Simulation summary

Task: estimate the rev-vdW-DF2 result for the band of the Mo-O stretch of O bonded to Mo and Si (mixed with the Si-O stretch of O bonded to Mo and Si; bend of OH bonded to Si; one mode per cell) at the reacting site after the step O-H* + MoCl5 → O-MoCl4* + HCl on α-cristobalite SiO2(101) with 4.9 single silanols per nm² (1.6 nm² cell) (remark: not checked against measurements; the product may have lower forms).
Answer: infrared intensity (per cell, field normal to the surface) 490 km/mol